DFT results

RPBE predicts that a neutral vacancy on the germanium sublattice (site 3 of 4) in monoclinic Ge2 Si5 [Cm, no. 8] (42-atom cell, Ge-rich) (remark: doubtful: it includes the strain energy of another functional's geometry) has a formation enthalpy of 2.97 eV.
PET-OMat-S (machine-learned potential) predicts that a neutral N vacancy in willemite-II Si3N4 [I-43d] (28-atom cell, Si-rich) has a formation enthalpy of 2.68 eV.
PET-OMat-S (machine-learned potential) gives a neutral Ge vacancy (site 3 of 5) in Ge5Si3 [P3m1] (32-atom cell, Ge-rich) a formation enthalpy of 2.55 eV.
r2SCAN gives a neutral Zn-on-Na antisite in Na2ZnS2 [Ibam] (30-atom cell, from the pure elements) (remark: doubtful: it includes the strain energy of another functional's geometry) a formation enthalpy of 3.10 eV.
PET-OMat-S+D3(BJ) (machine-learned potential) gives a neutral scandium-on-indium antisite defect in monoclinic scandium indium aluminum nitride Sc2InAlN4 [P2/m, no. 10] (32-atom cell, from the pure elements) a formation enthalpy of -4.74 eV.
PBEsol gives a neutral vacancy on the silicon sublattice (site 2 of 2) in monoclinic O8 Si3 Sn1 [C2, no. 5] (24-atom cell, from the pure elements) a formation enthalpy of 15.95 eV.
PBE gives a neutral vacancy on the bismuth sublattice in maldonite (Au2Bi) (24-atom cell, Bi-rich) (remark: doubtful) a formation enthalpy of 0.91 eV.
PET-MAD-S 1.6 (machine-learned potential) predicts that a neutral vacancy on the hafnium sublattice in rhombohedral C1 Hf2 N1 [R-3m, no. 166] (28-atom cell, from the pure elements) has a formation enthalpy of 4.66 eV.
PBEsol gives a neutral Sn vacancy (site 1 of 2) in SnSi2Ge3 [P3m1] (36-atom cell, from the pure elements) (remark: doubtful: it includes the strain energy of another functional's geometry) a formation enthalpy of 1.94 eV.
PBE gives the neutral boron interstitial in alpha-TiAu (32-atom cell, Au-rich) a formation enthalpy of 1.18 eV.
SevenNet-l3i5 (machine-learned potential) predicts that a neutral vacancy on the phosphorus sublattice (site 2 of 5) in monoclinic indium aluminum phosphide In4AlP5 [Cm, no. 8] (30-atom cell, from the pure elements) has a formation enthalpy of 2.01 eV.
MACE-MPA-0 (machine-learned potential) gives a neutral vacancy on the sulfur sublattice (site 2 of 4) in trigonal Mo1 S2 Se2 Ti1 [P3m1, no. 156] (36-atom cell, from the pure elements) (remark: doubtful: it includes the strain energy of another functional's geometry) a formation enthalpy of 2.55 eV.
PBEsol gives a neutral K vacancy in K2PdH4 [I4/mmm] (35-atom cell, from the pure elements) a formation enthalpy of 1.23 eV.
MACE-MPA-0 (machine-learned potential) gives a neutral vacancy on the arsenic sublattice in nickeline (nickel arsenide) [P63/mmc, no. 194] (32-atom cell, Ni-rich) a formation enthalpy of 1.11 eV.
WC gives a neutral Nb vacancy in 2H-LiNbS2 [P63/mmc] (32-atom cell, from the pure elements) (remark: doubtful: it includes the strain energy of another functional's geometry) a formation enthalpy of 5.32 eV.
PBEsol gives a neutral vacancy on the carbon sublattice (next to 6 Ta) in trigonal zirconium tantalum carbide ZrTa2C3 [P-3m1, no. 164] (24-atom cell, from the pure elements) a formation enthalpy of 0.76 eV.
r2SCAN gives a neutral vacancy on the oxygen sublattice (next to 2 Ru) in tetragonal potassium ruthenium molybdenum oxide K2RuMoO6 [P4/mmm, no. 123] (30-atom cell, from the pure elements) a formation enthalpy of 3.41 eV.
LDA gives the neutral nitrogen interstitial in rhombohedral HgIn intermetallic [R-3m, no. 166] (32-atom cell, Hg-rich) (remark: doubtful: it includes the strain energy of another functional's geometry) a formation enthalpy of 0.65 eV.
PBE predicts that a neutral Cu interstitial in Ge2Si [I-4m2] (30-atom cell, Si-rich) has a formation enthalpy of 1.54 eV.
SCAN gives a neutral Pt vacancy in SrPt2 [Fd-3m] (24-atom cell, Pt-rich) (remark: doubtful: it includes the strain energy of another functional's geometry) a formation enthalpy of 2.32 eV.
r2SCAN gives a neutral vacancy on the titanium sublattice in orthorhombic titanium monoselenide [Pnma, no. 62] (32-atom cell, Ti-rich) (remark: doubtful: it includes the strain energy of another functional's geometry) a formation enthalpy of 1.19 eV.
PET-OMat-S (machine-learned potential) predicts that a neutral vacancy on the titanium sublattice in hexagonal titanium monocarbide [P63/mmc, no. 194] (32-atom cell, C-rich) has a formation enthalpy of 7.12 eV.
PBEsol predicts that a neutral vacancy on the arsenic sublattice in SC16 gallium(III) arsenide (32-atom cell, As-rich) has a formation enthalpy of 2.02 eV.
r2SCAN gives a neutral bismuth-on-tellurium antisite defect (6-fold site) in a sheet of Bi2 Ge1 Te4 (under +1% of biaxial strain in its plane, 28-atom cell, from the pure elements) (remark: doubtful: it includes the strain energy of another functional's geometry) a formation enthalpy of 1.44 eV.